Simulation summary

compound & symmetry & method & result & experimental value \\
\hline
Cs3 Np1 Se6 Tl2 & #12 & r2SCAN+rVV10 & states at Fermi level with spin-orbit coupling 0.43 per eV per atom & - \\
O2 Zr1 & #137 & r²SCAN & mean Bader basin volume (Zr) 9.9 Å³; mean Bader basin volume (O) 12.0 Å³ & - \\
Ca3 Cu1 Zn1 & #12 & r²SCAN & formation energy -0.1 eV per atom & - \\
C14 Laves phase YRe₂ & - & r²SCAN & mean Bader charge (Y) 1.62 e; mean Bader charge (Re) -0.81 e & - \\
Ag1 Al4 Ge2 Y1 & #166 & r²SCAN & interband ε2 (0.5 eV) 24; interband ε2 (0.75 eV) 14; interband ε2 (1 eV) 13; interband ε2 (1.25 eV) 13; interband ε2 (1.5 eV) 15; interband ε2 (2 eV) 22 & - \\
Eu2 N8 Si5 & #31 & r²SCAN & mean Bader charge (Eu) 1.49 e; mean Bader charge (Si) 3.19 e; mean Bader charge (N) -2.37 e & - \\
CsZn2UCl8 & R-3 & r2SCAN+U & electron density of states mass 3.8 m_e; effective density of conduction states at 300 K 1.9e+20 per cm³; distance to the next conduction band of its spin 0.03 eV; distance to the conduction bottom of the other spin 0.44 eV; hole density of states mass 29 m_e; effective density of valence states at 300 K 4e+21 per cm³ & - \\
O7 P2 Pb2 & #2 & r²SCAN & electrons per atom (filled shells, O 2p) 5.0; band centre from the valence band top (filled shells, O 2p) -2.97 eV & - \\
Pt3 Sb1 & #65 & r²SCAN & states at Fermi level with spin-orbit coupling 0.64 per eV per atom & - \\
Cl6 Cs3 Rb2 Tl1 & #12 & r2SCAN+rVV10 & shear modulus 7.2 GPa; Young's modulus 19.0 GPa; Poisson ratio 0.33; density 3.64 g/cm³; hydrostatic bulk modulus 18.2 GPa; universal anisotropy index 5.5 & - \\
Cl8 Ga2 Na1 Tl1 & #148 & r2SCAN+rVV10 & volume 26 Å³ per atom & - \\
Cu1 Er3 S7 Si1 & #173 & r²SCAN & shear modulus 37.2 GPa; Young's modulus 95.5 GPa; Poisson ratio 0.29; density 5.77 g/cm³; hydrostatic bulk modulus 72.1 GPa; universal anisotropy index 0.78 & density 5.785 g/cm³ (hexagonal, calculated from X-ray cell) \\
Mo1 Pd5 & #189 & r²SCAN & nearest neighbours (Pd–Pd) 2.72 Å; nearest neighbours (Mo–Pd) 2.73 Å & - \\
In2 S3 Si1 & #2 & r2SCAN+rVV10 & mean Bader charge (In) 0.67 e; mean Bader charge (Si) 2.67 e; mean Bader charge (S) -1.34 e & - \\
H7 O9 P3 Rb2 & #2 & r²SCAN & bulk over shear modulus 2.47; longitudinal sound speed 3.17 km/s; transverse sound speed 1.63 km/s; mean sound speed 1.82 km/s; Debye temperature 227 K; minimum lattice thermal conductivity 0.63 W/(m K) & - \\
N4 Nb1 Sc2 Zr1 & #10 & r²SCAN & interband ε2 (3 eV) 2.7; interband ε2 (5 eV) 5.4 & - \\